Calculated properties

Within r²SCAN on HSE06 geometries, Mg on Al's site next to Zr on Al's site in alpha-Al2O3 (R-3c) (charge +1, spin 1/2, about C1 symmetry, nucleus: Mg with 6 O at 1.89 to 2.37 Å, part of the defect, 2.37 Å from the atom with the most spin) is found to have a quadrupole coupling eQVzz/h of ²⁵Mg of 10.3 MHz and a net spin on the atom (in its Voronoi cell) of 0.004 electrons.

Within r2SCAN, Al₃Nb (I4/mmm) (D022 structure, [001] tensile loading, all other stress components relaxed to zero) (remark: not checked against measurements; in r2SCAN an instability sets in before the peak) is found to have an engineering tensile strain at the peak stress of 25 %.

the reaction Si2Cl6* → 2 SiCl3* on Si-terminated tetragonal MoSi2(112) precovered with 3.2 N(CH3)2 per nm² (1.24 nm² cell) was studied in optB88-vdW//rev-vdW-DF2 (remark: the same calculation in rev-vdW-DF2 missed its lab check on clean surfaces' barriers; the clean surface's value is doubtful; DFT didn't follow the whole path; further bonds break past the saddle), where its energy of the transition state less that on the clean surface, both relative to the gas equals 1.06 eV.

Within BEEF-vdW on rev-vdW-DF2 geometries, an ordered monolayer of the alcohol C8H18O (R-OH → RO* + H*, R = octyl, H* on a surface anion) on pristine RuO₂(110) (2-molecule cell, 3.4 molecules/nm²) (remark: not checked against measurements; r2SCAN+rVV10's magnetism here may be an artefact) is found to have a work function of the uncoated surface of 5.79 eV.

aqueous Si-N bond cleavage of Si(NH₂)₂-NH in the Si(NH₂)₂NH(SiH₂NH)₃ ring (silicon nitride cluster model) by water (+3 explicit H2O, pure H2O, associative) was studied in r²SCAN-D4/SMD//B3LYP-D4 (remark: this method missed its lab check), where its Gibbs energy of the reactant complex relative to the separated reactants (25 °C) equals 7.3 kJ/mol, its Gibbs energy of the first transition state relative to the separated reactants (Si-O forms, 25 °C) equals 73.6 kJ/mol, its Gibbs energy of the first intermediate relative to the separated reactants (adduct, 25 °C) equals -9.3 kJ/mol, its Gibbs energy of the second transition state relative to the separated reactants (H transfer, 25 °C) equals 32.7 kJ/mol, its Gibbs energy of the second intermediate relative to the separated reactants (adduct, 25 °C) equals 30.9 kJ/mol and its Gibbs energy of the third intermediate relative to the separated reactants (adduct, 25 °C) equals 12.7 kJ/mol.

Within r2SCAN, a recoiling Si atom in Si2N2O (sinoite structure, axes c < b < a, bonded to 3 N and 1 O, 200-atom cell at 0 K, kicked along [0.15 0.22 -1], 48° from pointing at a bonded neighbour, on a line that passes 0.8 Å from the N atom 3.1 Å ahead, one trajectory after a recoil of 61.6 eV) (remark: not checked against measurements) is found to have an energy stored in the relaxed damage of 6.67 eV.

the Nb(CH₃O)₄(HCHO) + NH₃ abstraction channel of the gas-phase Nb(CH₃O)₅ + NH₂ reaction was studied in transition-state theory with Eckart tunneling on PBE0-D3(BJ)//ωB97X-D3(BJ) (remark: not checked against measurements; overstated, as the saddle lies below the reactants), where its log10 of the rate constant in cm³ molecule⁻¹ s⁻¹ (100 °C, high-pressure limit) equals -10.7, its log10 of the rate constant in cm³ molecule⁻¹ s⁻¹ (200 °C, high-pressure limit) equals -11.4, its log10 of the rate constant in cm³ molecule⁻¹ s⁻¹ (300 °C, high-pressure limit) equals -11.8 and its log10 of the rate constant in cm³ molecule⁻¹ s⁻¹ (400 °C, high-pressure limit) equals -12.0.

An interstitial N atom (Nᵢ) in ZrHfO₄ (Pc) (M_tot = 0 μ_B at q = +3, M_tot = 1 μ_B at q = +2, metastable state at q = +3) was studied in HSE06 (remark: such values missed their lab check), where its emission width at 0 K (electron capture at charge +3) equals 0.51 eV.

An O atom (neighbours Ga at 1.86 Å (which has 5 O), Zn at 1.88 Å (3 O), In at 2.05 Å (5 O); 3.65 Å from the defect) at an O vacancy holding one H (charge +1; as H on metal; the missing O was bonded to 1 Ga and 3 Zn; nearest metals Ga at 1.8 Å, Zn at 2.1 Å, Zn at 2.4 Å, Zn at 2.5 Å and In at 3.2 Å) in amorphous multicomponent oxide with In, Ga and Zn cations in a mole ratio of 3:2:1 was studied in LAK on r²SCAN geometries (remark: such values missed their lab check; a learned potential made the glass), where its quadrupole coupling C_Q of ¹⁷O equals 4.62 MHz and its field-gradient asymmetry η equals 0.39.

Within PBEsol ΔSCF on r²SCAN+rVV10 geometries, an Al atom (in C2H5Al; bonded to C, and to 2 N and Ga of the surface) of reacted AlEt3 (split into C2H5Al (on Ga and N) and 2 × C2H5 (on Ga)) on bare GaN(10-10) (coverage 1.01 per nm²) (remark: its lab check passed, but had no case like this; its calibration, in a metal, may not carry over; other products may be lower) is found to have a core-level Al 2p3/2 binding energy (from the vacuum level of the adsorbate-free surface, calibrated to one measured line) of 79.01 eV.

The Ta–N complex (Ta_{Zr}–N_{O}) in m-ZrO₂ (charge -1, spin 1/2, on the O site with 4 Zr at a mean 2.21 Å, about C1 symmetry, nucleus: Zr with 6 O at 2.08 to 2.29 Å and 1 N at 2.12 Å, 3.93 Å from the atom with the most spin) was studied in r²SCAN on HSE06 geometries (remark: not checked against measurements; the sign means little, as η is near 1), where its quadrupole coupling eQVzz/h of ⁹¹Zr equals 29.1 MHz.

The Mg–Ca complex (Mg_{Al}–Ca_{La}) in rhombohedral AlLaO₃ (ground-state configuration in each charge state) was studied in HSE06 (remark: rough, as the host's stress is far from linear; it may have changed its form; not checked against measurements), where its change in formation energy at +1% strain under uniaxial stress along [100] in the most favourable orientation (charge 0) equals -79 meV.

gaseous NH2 (name: amino radical) was studied in binary-encounter-Bethe (BEB) theory on Hartree-Fock orbitals with an ωB97M-V threshold (remark: this method missed its lab check), where its peak total electron-impact ionization cross section equals 2.49 Å².

Within ωB97M-V//ωB97X-D3(BJ), the gas-phase protolysis Pt(MeCp)(CH3)3 + HCOOH → Pt(HCOO)(MeCp)(CH3)2 + CH4 (remark: this method missed its lab check on transition metals' reaction enthalpies) is found to have a Gibbs energy of reaction at 100 °C and 1 bar of -14.5 kJ/mol, a Gibbs energy of reaction at 200 °C and 1 bar of -10.7 kJ/mol, a Gibbs energy of reaction at 300 °C and 1 bar of -7.1 kJ/mol and a Gibbs energy of reaction at 400 °C and 1 bar of -3.4 kJ/mol.

Within r2SCAN, chlorine interstitial defect in amorphous In-Ga-Zn oxide of metal composition In:Ga:Zn = 2:3:1 (where at charge -1 it settles as chloride, Cl forming a 2.40 Å bond to Zn and a 2.50 Å bond to In, Fermi level at the bottom of the conduction band, ½Cl₂ as the reference state) (remark: a learned potential made the glass; not checked against measurements; one site in one model; includes a lasting rearrangement of the glass) is found to have a formation energy (charge -1) of -1.85 eV.

The band of the C-C stretch of CH3 bonded to C (the lower in wavenumber of 2 such; 2 modes per cell) at the reacting site before the step O-SiH2(NEt2)* + H2O → O-SiH2(OH)* + HNEt2 (earlier: SiH2(NEt2)2 binds at O-H and loses NEt2 as HNEt2) on amorphous InGaZnO4 with 6.9 OH per nm² (1.2 nm² cell) was studied in r²SCAN+rVV10 (remark: such values missed their lab check in r2SCAN+rVV10; one small patch, and a learned potential made the glass), where its harmonic wavenumber of the band's lowest mode equals 929 cm-1, its harmonic wavenumber of the band's highest mode equals 939 cm-1, its harmonic wavenumber (as seen by a field normal to the surface) equals 933 cm-1 and its harmonic wavenumber (as seen by a field parallel to the surface) equals 938 cm-1.